First-principles data

Formula, Space group, System, Method, Remark, Result
Ta5Sn, "Cmmm, orthorhombic", -, r2SCAN meta-GGA, -, "density of states within about 0.2 eV of the Fermi level 0.621 states/eV per atom; Drude plasma energy (mean over directions) 3.435 eV; resistivity times mean free path, ρλ (mean over directions) 18.44 10⁻¹⁶ Ω m²"
Ta3Mo3Pt2, "R32, rhombohedral", -, r2SCAN meta-GGA, -, density of states within about 0.2 eV of the Fermi level 0.940 states/eV per atom
Zr2TiNbN4, "I4/mmm, tetragonal", -, GGA-PBEsol, -, density of states within about 0.2 eV of the Fermi level 0.428 states/eV per atom; shear modulus (Hill average) 167.4 GPa; Young's modulus (Hill average) 420.9 GPa; elastic constant C11 626.8 GPa; elastic constant C12 122.6 GPa; elastic constant C13 118.7 GPa
TiTaNi2Al4, Pmm2, -2% uniaxial strain along [001], GGA-PBEsol, -, "density of states within about 0.2 eV of the Fermi level 0.766 states/eV per atom; energy relative to the unstrained cell 3.506 meV/atom; uniaxial stress, positive in tension -3.688 GPa"
TiMoCN, "Pmm2, orthorhombic", -, TM, -, density of states within about 0.2 eV of the Fermi level 0.678 states/eV per atom; mean Fermi velocity 2.440 10⁵ m/s
Hf3TiN4, Pmm2, -, HSE06 hybrid DFT, -, density of states within about 0.2 eV of the Fermi level 0.203 states/eV per atom
HfZrSe3Te, "P3m1, trigonal", "ε_[1-100] = -0.75%, uniaxial", GGA-PBEsol, -, density of states within about 0.2 eV of the Fermi level 0.197 states/eV per atom
ScCuSi, "P63/mmc, hexagonal", biaxially strained by -0.8% in the (0001) plane, HSE06 hybrid DFT, -, "density of states within about 0.2 eV of the Fermi level 0.268 states/eV per atom; energy relative to the unstrained cell 1.580 meV/atom; mean in-plane stress, positive in tension -2.011 GPa"
Hf2TiTe6, "P-3m1, trigonal", "+2% (0001) biaxial strain, out-of-plane dimension fixed", r2SCAN+D3(BJ)-ATM, -, "density of states within about 0.2 eV of the Fermi level 0.257 states/eV per atom; mean in-plane stress, positive in tension 1.811 GPa"
ZrAl2Mn3, "P4/mmm, tetragonal", -, rev-vdW-DF2+SOC, -, "density of states within about 0.2 eV of the Fermi level 1.034 states/eV per atom; largest orbital moment on one atom, in size 0.026 μB"
MnSeF, "P3m1, trigonal", [11-20]–[1-100] shear strain: +2.25%, r2SCAN meta-GGA, -, density of states within about 0.2 eV of the Fermi level 0.327 states/eV per atom; mean Fermi velocity 3.190 10⁵ m/s; spin polarisation near the Fermi level 99.98 %; largest spin moment on one atom 3.974 μB
ordered LaSn0.25Ge0.75, "Cm, monoclinic", biaxially strained by -1% in the (010) plane, r2SCAN meta-GGA, -, "density of states within about 0.2 eV of the Fermi level 0.795 states/eV per atom; energy relative to the unstrained cell 2.698 meV/atom; mean in-plane stress, positive in tension -1.435 GPa"
Sr2Cu2Ga, Immm, -, rSCAN, -, density of states within about 0.2 eV of the Fermi level 0.559 states/eV per atom
L12 Pt3Ag, -, "ε_[001] = -1.6%, uniaxial", WC, doubtful, density of states within about 0.2 eV of the Fermi level 0.935 states/eV per atom
LiNiH3, "Pm-3m, cubic", -, DFT-LDA, -, density of states within about 0.2 eV of the Fermi level 0.133 states/eV per atom
Nb2PtPd, "I4/mmm, tetragonal", -, N12, -, density of states within about 0.2 eV of the Fermi level 0.750 states/eV per atom; mean Fermi velocity 5.210 10⁵ m/s
Ti2Si3, "P63/mmc, hexagonal", -, r2SCAN meta-GGA, -, density of states within about 0.2 eV of the Fermi level 0.430 states/eV per atom
ordered Mo0.5W0.5Au4, "Cmmm, orthorhombic", -, r2SCAN+rVV10, -, density of states within about 0.2 eV of the Fermi level 0.452 states/eV per atom
PtAg3, Pm-3m, +2% uniaxial strain along [001], GGA-PBEsol, -, "density of states within about 0.2 eV of the Fermi level 0.342 states/eV per atom; mean Fermi velocity 8.391 10⁵ m/s; energy relative to the unstrained cell 1.469 meV/atom; uniaxial stress, positive in tension 1.525 GPa"
MoNiAs, "P-62m, hexagonal", -, HSE06 hybrid DFT, "doubtful: the average over energy may be far from the value at the Fermi level itself, and can even change the other way", density of states within about 0.2 eV of the Fermi level 0.635 states/eV per atom
Mo2Ru3Ni, "P-6m2, hexagonal", -, DFT-LDA, -, density of states within about 0.2 eV of the Fermi level 1.178 states/eV per atom; largest spin moment on one atom 0.000 μB
PtS, "R3m, rhombohedral", -, HISS, -, density of states within about 0.2 eV of the Fermi level 0.247 states/eV per atom
CsCl-type InLa, Pm-3m, -, GGA-PBEsol, -, density of states within about 0.2 eV of the Fermi level 0.585 states/eV per atom; mean Fermi velocity 3.321 10⁵ m/s; shear modulus (Hill average) 22.08 GPa; Young's modulus (Hill average) 58.36 GPa; elastic constant C11 65.75 GPa; elastic constant C12 48.80 GPa
Ag5Ge, "C2/m, monoclinic", -, LDA (VWN), -, density of states within about 0.2 eV of the Fermi level 0.309 states/eV per atom